{"formula": "amorphous-phase InGaZnO₄", "case": "O atom (bonded to 1 In, 1 Ga and 2 Zn at 1.87 to 2.38 Å), pristine structure from quench run 7", "xc": "LAK on r²SCAN geometries", "remark": "such values missed their lab check; a learned potential made the glass", "¹⁷O quadrupole coupling constant (C_Q) [MHz]": 3.95}